Simulation summary

r²SCAN run on SrB2S4 (space group P4/nbm) finished: ρ_calc = 2.88 g/cc, atomisation energy per atom = 4.81 eV atom⁻¹